We ran GGA-PBEsol on the band of the O-H stretch of weakly hydrogen-bonded OH bonded to Al and Si (one mode per cell) at the reacting site before the step Al-O-H* + Hf(NMe2)4 → Al-O-Hf(NMe2)3* + HNMe2 (earlier: AlMe3 monomer binds at O-H and loses Me as CH4, then H2O replaces the grafted group's Me with OH, releasing CH4 (twice)) on α-cristobalite SiO₂(101) surface with 4.9 single silanol groups per nm² (1.6 nm² cell) (remark: not checked against measurements) and found that its out-of-plane IR intensity per cell is 0.0 km/mol.
When the band of the antisymmetric N-H stretch of weakly hydrogen-bonded NH2 bonded to Hf and Si (the higher in wavenumber of 2 such; one mode per cell) at the reacting site after the step N-H* + N-HfCl3* → (N)2HfCl2* + HCl (earlier: HfCl4 binds at N-H and loses Cl as HCl) on β-Si₃N₄(0001) with 6.0 NH₂/nm² and 6.0 NH/nm² (1.5 nm² cell) is calculated with r2SCAN+rVV10 (remark: not checked against measurements; the product may have lower forms), the out-of-plane IR intensity per cell is 7.1 km/mol.
We ran r2SCAN+rVV10 on the band of the umbrella of CH3 bonded to Al (one mode per cell) at the reacting site before the step AlMe2* → AlMe* + Me* (earlier: AlMe3 monomer dissociates at its bond to Me) on bare Ru(0001) (1.0 nm² cell) (remark: not checked against measurements; one Me had left the Al atom beforehand, which the equation doesn't show; other bonds also changed, which the equation doesn't show) and found that its out-of-plane IR intensity per cell is 10 km/mol.
We ran rev-vdW-DF2 on the band of the umbrella of GeH3 bonded to Si (mixed with the umbrella of GeH3 bonded to Ge; one mode per cell) at the reacting site after the step Ge2H6(g) → GeH3* + GeH3* (at two bonded surface atoms (bare Si and bare Ge)) on otherwise H-covered Si(110) (1.3 nm² cell) (remark: not checked against measurements; the product may have lower forms) and found that its out-of-plane IR intensity per cell is 110 km/mol.